Q: What does DFT-PBE give for an AsGa2N(11-20) slab (R3m) (3.6 Å slab)?
A: The mean nearest-neighbour (NN) spacing is 2.011 Å, the slab thickness between the outermost nuclei is 2.865 Å and the smallest interatomic separation is 1.873 Å.

Task: estimate the DFT-PBEsol result for the (100) surface of FeCoNi (I4mm) (4.9 Å film).
Answer: mean nearest-neighbour (NN) spacing 2.345 Å, slab thickness between the outermost nuclei 3.530 Å and smallest interatomic separation 2.262 Å

Task: estimate the DFT-PBEsol result for a β-lithium aluminide(110) slab (6.7 Å slab).
Answer: mean nearest-neighbour (NN) spacing 2.708 Å, slab thickness between the outermost nuclei 4.849 Å and smallest interatomic separation 2.665 Å

Task: estimate the DFT-PBEsol result for a (001) film of NiFe (about 9 Å thick ({10-10} on the underlying hexagonal axes), with Ru for the outermost Fe).
Answer: mean nearest-neighbour (NN) spacing 2.468 Å, vertical distance between the top and bottom atoms 7.283 Å and first-neighbor distance from a substitutional site to the film's host atoms 2.481 Å

Task: estimate the DFT-PBEsol result for an Al4GeO8(001) slab (C2/m) (15.1 Å slab).
Answer: mean nearest-neighbour (NN) spacing 1.790 Å, slab thickness between the outermost nuclei 14.35 Å and smallest interatomic separation 1.718 Å

Q: What does DFT-PBEsol give for an Al4TaTi(010) slab (Amm2) (7.8 Å slab)?
A: The mean nearest-neighbour (NN) spacing is 2.735 Å, the slab thickness between the outermost nuclei is 6.185 Å and the smallest interatomic separation is 2.675 Å.

Q: What does rev-vdW-DF2 give for a sheet of WSTe (P-3m1) (2 layers)?
A: The mean nearest-neighbour (NN) spacing is 2.537 Å, the vertical distance between the top and bottom atoms is 10.34 Å and the mean interlayer distance is 7.071 Å.

Q: What does DFT-PBEsol give for a monoclinic hafnium(IV) oxide(010) slab (10.3 Å slab)?
A: The mean nearest-neighbour (NN) spacing is 2.025 Å, the slab thickness between the outermost nuclei is 9.337 Å and the smallest interatomic separation is 1.911 Å.